DFT results

* amorphous SiO2 with 4.1 OH per nm², band of the O-H stretch of hydrogen-bonded OH bonded to Si (one mode per cell) at the reacting site after the step O-H* + O-HfCl3* → (O)2HfCl2* + HCl (earlier: HfCl4 binds at O-H and loses Cl as HCl), 1.5 nm² cell: PBEsol (remark: one small patch, and a learned potential made the glass; the product may have lower forms) mean length of the stretching bonds 0.989 Å
* Si(111) covered with hydrogen except at the reacting site, band of the Si-H stretch of SiH bonded to two Cl and Si (one mode per cell) at the reacting site after the step SiH2Cl2(g) → SiHCl2* + H* (at two neighbouring top atoms (bare Si and bare Si)), slab model with a cell area of 1.2 nm²: rev-vdW-DF2 (remark: the product may have lower forms) mean length of the stretching bonds 1.492 Å